First-principles data

O3-NaTiS2, neutral Ti monovacancy (VTi), 28-atom supercell, referenced to the pure elements by PBEsol → formation energy 3.37 eV
Sr5Pd2Sn in Fmmm, neutral Sr monovacancy (VSr) (3-fold site), 32-atom supercell, referenced to the pure elements by rev-vdW-DF2 (remark: doubtful: it includes the strain energy of another functional's geometry) → formation energy 1.51 eV
Hf2In4Ga in P4/mbm, neutral interstitial Ga (Ga_i), 28-atom supercell, referenced to the pure elements by revTPSS → formation energy 0.55 eV
LaPd4Ag2 in I4/mmm, neutral La monovacancy (VLa), 28-atom supercell, referenced to the pure elements by AM05 (remark: doubtful: it includes the strain energy of another functional's geometry) → formation energy 5.60 eV
SrMgPd2Ga in I-4m2, neutral Pd-on-Ga antisite, 25-atom cell, from the pure elements by PET-OMAD-S (machine-learned potential) → formation energy 0.38 eV
Th3N4 in R-3m, neutral Th monovacancy (VTh) (6-fold site), in the nitrogen-rich limit, using a cell of 28 atoms by PBEsol → formation energy 5.64 eV
Ge5Si in C2, neutral Si monovacancy (VSi), in the silicon-rich limit, using a cell of 48 atoms by HSE06 (remark: doubtful: it includes the strain energy of another functional's geometry) → formation energy 2.21 eV
BaMgAu in P31m, neutral interstitial Mg (Mg_i), 27-atom supercell, referenced to the pure elements by PBEsol → formation energy 1.62 eV
Sc3Ni7P4 in C2/m, neutral Ni monovacancy (VNi) (site 1 of 4), 28-atom supercell, referenced to the pure elements by r2SCAN → formation energy 1.37 eV
ZrRuCoGa in F-43m, neutral Ga monovacancy (VGa), 32-atom supercell, referenced to the pure elements by HSE06 (remark: doubtful: it includes the strain energy of another functional's geometry) → formation energy 5.42 eV
InGa3P2Sb2 in P-4m2, neutral antisite P on the Sb sublattice (PSb), 32-atom supercell, referenced to the pure elements by HSE06 (remark: doubtful: it includes the strain energy of another functional's geometry) → formation energy -0.39 eV
MgPd2Zn in I4/mmm, neutral N interstitial (N_i), 32-atom supercell, referenced to the pure elements by r2SCAN → formation energy 1.77 eV